Calculated properties

## F1 Hf1 K1 S2 in P2$_1$/m, K vacancy
r2SCAN with HSE06 band edges results
remark: further charges may be stable
emission width at 300 K (electron capture at charge 0): 0.55 eV

## (131) Ge1 Si15 surface in P$\bar{1}$, outermost layer Ge1 Si15, subsurface Ge1 Si15
r2SCAN results
outer atoms move out from slab middle (Ge): 0.51 Å

## O6 Sc2 W1 in P4$_2$/mnm, N dopant on an O site, 8j site at (0.31, 0.31, 0.35)
r2SCAN with HSE06 band edges results
zero phonon line (electron capture at charge 0): 2.72 eV
relaxation energy (electron capture at charge 0): 1.32 eV
mean phonon energy (electron capture at charge 0): 62 meV
lower bound on the Huang Rhys factor (electron capture at charge 0): 21.3
classical barrier to nonradiative capture (electron capture at charge 0): 0.37 eV
emission peak if radiative (electron capture at charge 0): 1.40 eV

## Ag1 In1 P2 Se6 in P$\bar{3}$1c, Br dopant on a Se site
HSE06 results
remark: further charges may be stable
transition level above valence band (+1/-1): 0.98 eV
transition level below conduction band (+1/-1): 0.47 eV

## (10$\bar{1}$1) Cr6 La1 S8 surface in R$\bar{3}$, outermost layer a half-occupied layer of La, subsurface S
r2SCAN results
tensile surface stress averaged over directions: -1.1 N/m

## monoclinic lanthanum orthotantalate, Co dopant on a Ta site, growth conditions most conducive to defect formation
r2SCAN with HSE06 band edges results
formation energy with Fermi level at valence band top (charge +3): -0.77 eV
formation energy with Fermi level at valence band top (charge +2): 0.74 eV
formation energy with Fermi level at valence band top (charge +1): 1.75 eV
formation energy with Fermi level at valence band top (charge 0): 2.86 eV
formation energy with Fermi level at valence band top (charge -1): 4.18 eV
formation energy with Fermi level at valence band top (charge -2): 6.21 eV

## Cs5Cd2Tl11 in Amm2, (001) surface, ending in Cs (out of CsTl2) over 2 Cs, Tl, 2 Tl, 2 Cs and 2 Tl
r2SCAN results
work function: 2.14 eV

## Cs4Zn3F10 in Cmce, (111) surface, ending in CsF2 over CsF, from the bulk band edges
HSE06 results
ionization potential: 7.47 eV

## CuAu-ordered GaAlAs2 in P-4m2, As vacancy
r2SCAN with HSE06 band edges results
remark: further charges may be stable
unpaired electrons (charge +3): 0.00
unpaired electrons (charge +1): 0.00
unpaired electrons (charge 0): 1
unpaired electrons (charge -1): 0.00
unpaired electrons (charge -2): 1
unpaired electrons (charge -3): 0.00

## (11$\bar{1}$) potassium lithium yttrium fluoride surface in P2$_1$/c, outermost layer 2 F, subsurface K
r2SCAN results
outer atoms move out from slab middle (F): 0.01 Å

## cubic scandium sesquioxide in Ia$\bar{3}$, Al dopant on a Sc site paired with a F dopant on an O site
HSE06 results
transition level above valence band (+1/0): 5.35 eV
transition level below conduction band (+1/0): 0.35 eV
transition level above valence band (0/-1): 5.40 eV
transition level below conduction band (0/-1): 0.29 eV

## Ga7 In1 O12 in P$\bar{1}$, neutral O vacancy, Wyckoff position 2i (0.13, 0.87, 0.13), O-rich limit
r2SCAN results
unrelaxed formation energy: 5.04 eV
change of net moment: 0.0 μB